DFT results

According to r2SCAN, ordered PtGe0.5Si0.5 (space group P4mm) has a calculated energy band gap of 0.00 eV.
According to PBEsol, ordered Mg0.5Zn0.5Se (space group P-4m2) has a calculated energy band gap of 1.75 eV.
At the HSE06 level, In2ScN3 (space group P-3m1) shows a calculated energy band gap of 2.30 eV.
According to HSE06@PBE, MgS (space group Fm-3m) (on the lattice of MgSe) has a calculated energy band gap of 3.52 eV.